## tetragonal LiAuMn in I4mm, spins up-up-down
N12 results
magnetic moment per atom: 0.4 μB per atom

## Pd3Pt2Ni3 in R3m, on the lattice of Fe3Pt2Ni3
DFT (PBEsol) results
electronic density of states near the Fermi level (within about 0.2 eV): 1.503 states/eV per atom
spin polarisation in the vicinity of the Fermi level: -46.09 %
largest local spin magnetic moment μ_spin: 0.760 μ_B

## C2N2O in Cmce
r2SCAN+D3(BJ) results
median photon energy of the optical transitions: 9.012 eV

## triclinic C20H14MnO10 in P-1
CAM-B3LYP results
magnetic moment per atom: 0.1 μB per atom

## tetragonal CuCa3N2O in P4/mmm
r2SCAN+D3(BJ) results
electronic density of states near the Fermi level (within about 0.2 eV): 0.531 states/eV per atom

## cubic GaMn2Re in Fm-3m
DFT (PBEsol) results
isotropic Poisson ratio (VRH): 0.317
polycrystalline longitudinal elastic wave velocity v_l: 5.921 km/s
polycrystalline transverse sound velocity: 3.064 km/s
θ_D^el: 444.8 K

## cubic Ru3Ge in Fm-3m, on the lattice of Fe3Ge
r2SCAN meta-GGA results
electronic density of states near the Fermi level (within about 0.2 eV): 0.970 states/eV per atom
Fermi velocity averaged over the Fermi surface: 3.142 10⁵ m/s
spin polarisation in the vicinity of the Fermi level: 11.48 %
largest local spin magnetic moment μ_spin: 1.027 μ_B

## trigonal TlSrO6Br in P312
DFT-LDA results
formation energy from the elements: -0.9 eV atom⁻¹